DFT results

Task: estimate the vdW-DF-cx result for a (100) slab of WPtNi intermetallic (space group I4mm, #107) (6.8 Å thick film).
Answer: work function 4.6 eV

Task: estimate the GAM result for a (100) slab of Ni4ZnAl intermetallic (space group C2/m, #12) (11.5 Å thick film) (remark: doubtful: it includes the strain energy of another functional's geometry).
Answer: surface energy 2.2 J/m2

Q: What does r²SCAN give for RuCo2Pt2Al5 intermetallic (space group Amm2, #38)?
A: The energy of formation is -0.8 eV/atom.

Q: What does HSE give for ordered NiSi0.5Ge0.5 (space group P21, #4) (remark: doubtful: it includes the strain energy of another functional's geometry)?
A: The energy of mixing from NiSi and NiGe in the P213 structure is 21.21 meV/atom.

Q: What does GGA-PBEsol give for the (110) surface of MnFe3 (space group P4/mmm) (5.9 Å film) (remark: doubtful)?
A: The density of states within about 0.2 eV of the Fermi level is 0.952 states/eV per atom, the spin polarisation near the Fermi level is -23.88 % and the largest spin moment on one atom is 2.477 μB.

Q: What does CAM-B3LYP give for zinc substituting for cadmium (Zn_Cd) (site 2 of 2) in cadmium pyroborate (space group P-1, #2) (1 of 8 replaced)?
A: The computed widest gap near the Fermi level is 7.666 eV and the computed gap between filled and empty levels is 7.666 eV.

Q: What does r²SCAN give for sodium thallium iodide (Na3TlI4) (space group Cmmm, #65)?
A: The energy of formation is -1.4 eV/atom.

Q: What does r²SCAN give for strontium nickel sulfide (Sr4NiS6) (space group R-3c, #167)?
A: The hole mass (harmonic mean over directions) is 0.756 m_e.

Q: What does PET-MAD-S 1.6 (machine-learned potential) give for a (001) slab of strontium niobium nitride (Sr2NbN3) (space group C2/c, #15) (12.5 Å thick film)?
A: The surface energy is 1.0 J/m2.

Task: estimate the DFT-LDA result for a (010) slab of Sc6GeTe5 (space group C2/m, #12) (18.3 Å thick film) (remark: doubtful: it includes the strain energy of another functional's geometry).
Answer: surface energy 0.8 J/m2

Task: estimate the HSEsol result for the (11-20) surface of MgCd2STe2 (space group P3m1) (6.6 Å film).
Answer: electron affinity 3.6 eV

Task: estimate the mBEEF result for the (010) surface of Y3Pt2PdIn2Sn (space group Amm2) (19.9 Å film) (remark: doubtful).
Answer: density of states within about 0.2 eV of the Fermi level 0.519 states/eV per atom

Q: What does HSE give for a neutral selenium vacancy defect (Vac_Se) (site 6 of 7) in cadmium zinc selenide (CdZn6Se7) (space group R3m, #160) (42 atoms per supercell, pure elements as reference) (remark: doubtful: it includes the strain energy of another functional's geometry)?
A: The defect formation energy is 3.8 eV.

Task: estimate the r²SCAN result for ordered Be2Hf0.25Zr0.75 (space group Fmmm, #69).
Answer: density of states within about 0.4 eV of the Fermi level 0.595 states/eV per atom and energy of mixing from Be2Hf and Be2Zr in the P6/mmm structure 0.859 meV/atom

Q: What does PET-OMat-S (machine-learned potential) give for a (11-20) slab of tantalum tungsten nitride (Ta2WN3) (space group P-6m2, #187) (7.3 Å thick film)?
A: The surface energy is 2.2 J/m2.

Q: What does r²SCAN give for a neutral ruthenium vacancy defect (Vac_Ru) in SRO (space group R-3c, #167) (supercell size: 30 atoms)?
A: The density of states within about 0.4 eV of the Fermi level is 0.299 states/eV per atom, the spin polarisation near the Fermi level is 44.27 %, the net spin moment of the cell is 13.48 μB and the largest spin moment on one atom is 1.556 μB.

Task: estimate the PET-OMat-S+D3(BJ) (machine-learned potential) result for BaSrHgBi2 (space group Cmc21).
Answer: energy of formation -0.7 eV/atom

Q: What does r²SCAN give for zinc substituting for indium (Zn_In) in La6In2NO (space group Fm-3m, #225) (1 of 8 replaced) (remark: doubtful)?
A: The substitution energy is 1.4 eV.

Task: estimate the r²SCAN+SOC result for a (100) slab of Co4Ni5 intermetallic (space group I4/mmm, #139) (7.4 Å thick film).
Answer: surface energy 2.5 J/m2

Q: What does PET-OMat-S (machine-learned potential) give for Pd3Ag2Sn (space group P2/m) (remark: without LO-TO splitting)?
A: The top optical phonon is 189 cm-1.

Q: What does r²SCAN give for zirconium substituting for yttrium (Zr_Y) (10-fold site) in yttrium nickel germanide (Y2NiGe6) (space group Pm, #6) (1 of 8 replaced)?
A: The lattice constant a is 3.966 Å, the lattice constant b is 4.029 Å, the lattice constant c is 10.79 Å, the mean distance from the doped site to its 10 nearest neighbours is 2.972 Å and the change in volume per atom is -1.536 %.

Task: estimate the TM result for a (111) slab of copper phosphide (Cu2P) (space group Fm-3m, #225) (15.6 Å thick film).
Answer: work function 4.8 eV

Q: What does GGA-PBEsol give for TaRuCoGa intermetallic (space group F-43m, #216)?
A: The elastic Debye temperature is 336.4 K.

Q: What does TM give for tantalum substituting for hafnium (Ta_Hf) in ordered Hf0.2Ti0.8N (space group I4/mmm, #139) (1 of 5 replaced)?
A: The density of states within about 0.4 eV of the Fermi level is 0.416 states/eV per atom.